When ordered Sn0.5Ge0.5 (space group P6_3/mmc) is calculated with LDA (remark: doubtful: it includes the strain energy of another functional's geometry), the energy relative to the I-4m2 structure is 45.14 meV/atom.